Simulation summary

compound & system & method & remark & result \\
\hline
clean α-Al$_2$O$_3$(0001) slab & surface Al atom (bonded to 5 O; 0.7 Å below the adsorbate-free surface's top heavy atom) beside reacted SiF2 (split into Si (on O) and 2 × F (on Al)), coverage 0.73 per nm² & HSE06 ΔSCF on r2SCAN+rVV10 geometries & its lab check passed, but had no case like this; its calibration, in a metal, may not carry over; other products may be lower & Al 2p3/2 core ionization energy (relative to the vacuum level of the surface with no adsorbate, calibrated using one experimental peak) 78.68 eV \\
bare Al(111) & surface Al atom (bonded to 8 Al, and to 2 O of the adsorbate; 0.2 Å above the adsorbate-free surface's top heavy atom) beside reacted O2 (split into 2 × O (on Al)), coverage 0.91 per nm² & RPBE ΔSCF on r2SCAN+rVV10 geometries & its lab check passed, but had no case like this; other products may be lower & Al 2p3/2 core-level binding energy (CLBE, Fermi-level reference, aligned to one measured peak) 73.58 eV; XPS chemical shift of Al 2p3/2 from the substrate component 0.94 eV \\